SSeSn₂Te₂ in P3m1, trigonal by rev-vdW-DF2 => formation energy -0.2 eV per atom